We ran DFT-r2SCAN on hexagonal La2Ir2Br (P-6m2) and found that its resistivity at 300 K is 139.5 μΩ cm.
When trigonal PbNb2CF2 (P-3m1) (wavelength: 633, thickness: 10) is calculated with DFT-PBEsol, the yellowness b* is 2, the chroma C* is 5, the share of sunlight that a flat surface absorbs is 37 %, the share of daylight that a film 10 nm thick passes is 43 % and the width of the hyperbolic range of photon energy is 1.04 eV.
When ε-VO(PO4) (Cc) is calculated with GW (G0W0@r2SCAN), the calculated band gap is 3.73 eV.
When cubic Ta2CrOs (Fm-3m) is calculated with DFT-r2SCAN, the density is 16.36 g/cm³, the energy above competing phases is -28 meV/atom, the cohesive energy is 7.19 eV/atom and the states at Fermi level is 0.25 per eV per atom.
When trigonal RbLa2PaO6 (P-3m1) (temperature: 300) is calculated with Boltzmann equation in PET-MAD, on a structure that the potential relaxed and DFT didn't, the mean lattice thermal conductivity at 300 K by the Boltzmann equation in a learned potential is 3.35 W/(m K), the lattice thermal conductivity in its best direction at 300 K by the Boltzmann equation in a learned potential is 4.45 W/(m K), the lattice thermal conductivity in its worst direction at 300 K by the Boltzmann equation in a learned potential is 1.14 W/(m K), the ratio of the best direction's lattice thermal conductivity to the worst's at 300 K by the Boltzmann equation in a learned potential is 3.91, the mean lattice thermal conductivity with one isotope of each element at 300 K by the Boltzmann equation in a learned potential is 3.36 W/(m K) and the mean width of the phonons, as a share of their frequency, at 300 K by the Boltzmann equation in a learned potential is 3.3 %.
When orthorhombic perovskite SrZrO3 (Pnma) is calculated with DFT-r2SCAN, the lattice thermal conductivity in its best direction at 300 K by the Boltzmann equation in r2SCAN is 3.97 W/(m K), the free path beyond which half of the heat is carried at 300 K by the Boltzmann equation in r2SCAN is 20.7 nm, the mean lattice thermal conductivity with one isotope of each element at 300 K by the Boltzmann equation in r2SCAN is 3.87 W/(m K) and the share of the heat-carrying phonons' scattering that is by four-phonon collisions at 300 K by the Boltzmann equation in r2SCAN is 10 %.
When CaCdN (P4/nmm) is calculated with DFT-r2SCAN, the net moment is 0.00 μB per atom.
We ran DFT-r2SCAN on Li3PdHF2 (P-6m2) and found that its net moment is 0.00 μB per atom.
When RbB2F7 (P-421m) is calculated with r2SCAN+rVV10, the static permittivity is 4.3.
When monoclinic Ca2Pt2Sb (C2/c) is calculated with r2SCAN, from the optical spectrum, the plasma energy of the free electrons is 3.06 eV.
When Cs2KWO3F3 (R3m) is calculated with DFT-r2SCAN, the density is 5.18 g/cm³, the energy above competing phases is -38 meV/atom and the cohesive energy is 4.92 eV/atom.
When tetragonal CsScSn (P4/nmm) is calculated with DFT-HSE06, the calculated least direct gap is 1.24 eV.
We ran r2SCAN+rVV10 on orthorhombic NbO2Br (Ama2) and found that its volume is 19.3 Å³ per atom.
In the lab, Ti3GeC2 (P63/mmc) shows a density of 5.6 g/cm³ (312 MAX phase). When Ti3GeC2 MAX phase is calculated with DFT-r2SCAN, the density is 5.42 g/cm³, the energy above competing phases is -9 meV/atom, the cohesive energy is 6.48 eV/atom and the states at Fermi level is 0.33 per eV per atom.
We ran r2SCAN+rVV10 on monoclinic CsK2As7P4 (P21/c) and found that its density is 3.45 g/cm³, its energy above competing phases is 26 meV/atom and its cohesive energy is 3.06 eV/atom.
We ran DFT-r2SCAN on cubic ThV2Al20 (Fd-3m) and found that its volume is 16.4 Å³ per atom.